DFT results

At the PBEsol level, TiGe (Cmcm, orthorhombic) shows a ΔE_f of -0.68 eV/atom.

At the HSE06 level, Sn3TeSe3 (P21/m) (remark: doubtful: it includes the strain energy of another functional's geometry) shows a ΔE_f of -0.29 eV/atom.